Computed values

crystal & space group & system & theory & remark & result \\
\hline
B1 indium monoselenide & - & - & DFT-r2SCAN & - & atomic volume 25.2 Å^3/atom \\
TiV$_{3}$O$_{9}$ & Cc & - & r2SCAN+U & - & minimum V–O interatomic distance 1.68 angstrom; minimum Ti–O interatomic distance 1.92 angstrom \\
V$_{2}$MoSe$_{2}$S$_{4}$ & P3m1 & (0001) surface, terminated by Se over Mo, Se and S & r2SCAN+rVV10 & - & workfunction 5.40 eV \\
CeHf$_{3}$O$_{8}$ & P-1 & antisite Ce on the Hf sublattice, on the 2i (0.22, 0.71, 0.48) site & r2SCAN with HSE06 band edges & further charges may be stable & unpaired electron count at charge +3 1; unpaired electron count at charge +1 1; unpaired electron count at charge 0 0.00 \\